h-BN-like bulk ZnO (layers kept flat) with 50 cat.% Mg filling consecutive basal planes one at a time, stress-free, Zn24Mg24O48 cell / HSE06 on r2SCAN+rVV10 geometries (remark: this method missed its lab check) / computed Eg (counting any defect levels) 3.70 eV
Pca2_1 Hf₀.₅Zr₀.₅O₂:Si with 3.12% Si on the cation sublattice and 1.56% uncompensated O vacancies on the O sublattice, stress-free, one quasi-random Zr16Hf15SiO63 cell, uniform polarization reversal with the polar and spacer layers swapping roles / HSE06 on r2SCAN+rVV10 geometries (remark: the band's highest image may be no saddle) / computed Eg (at the transition state) 2.32 eV
polar orthorhombic (Pca21) HfO2 with Si on 6.25% of the cation sites, clamped to the polar phase's (111) plane at -1% biaxial strain, in its own lowest orientation, one quasi-random Hf30Si2O64 cell / HSE06 on r2SCAN+rVV10 geometries (remark: not checked against measurements) / computed Eg (counting any defect levels) 6.01 eV
wurtzite Al₀.₇₅Sc₀.₂₅N with 8.33% Be on the cation sublattice and 8.33% O on the anion sublattice, stress-free, one quasi-random Al32Sc12Be4N44O4 cell / r2SCAN+rVV10 (remark: the same calculation in HSE06 missed its lab check) / computed Eg (counting any defect levels) 3.87 eV
HfO₂ in the antipolar orthorhombic phase, space group Pbca (No. 61), clamped to the polar phase's (101) plane at +1% biaxial strain, in its own lowest orientation / HSE06 on r2SCAN+rVV10 geometries (remark: not checked against measurements) / computed Eg 6.00 eV
strontium-doped HfO₂ in the polar Pca2_1 phase, Sr on 6.25% of cation sites with compensating V_O on 3.12% of O sites, stress-free, one quasi-random Hf30Sr2O62 cell, uniform polarization reversal with oxygen crossing the cation planes, through Pbcm / HSE06 on r2SCAN+rVV10 geometries / computed Eg (at the transition state) 5.01 eV
antipolar orthorhombic (Pbca) Hf0.25Zr0.75O2 with uncompensated vacancies on 6.25% of the O sites, stress-free, one quasi-random Zr24Hf8O60 cell / DFT-LDA (remark: not checked against measurements) / computed Eg (counting any defect levels) 1.17 eV
antipolar Pbca phase of Hf₀.₅Zr₀.₅O₂ with Y substituted on 6.25% of the cation sites and 1.56% of the O sites vacant for charge compensation, clamped to the polar phase's (111) plane at -1% biaxial strain, in its own lowest orientation, one quasi-random Hf15Zr15Y2O63 cell / HSE06 on r2SCAN+rVV10 geometries (remark: not checked against measurements) / computed Eg (counting any defect levels) 4.99 eV